Calculated properties

## 4H-carborundum, Cl$_{C}$-C$_{Si}$ complex, 4H polytype, charge +1, Cs symmetry
HSE06 at r²SCAN's lattice results
average distance between the defect C atom and 3 neighboring C atoms: 1.606 angstrom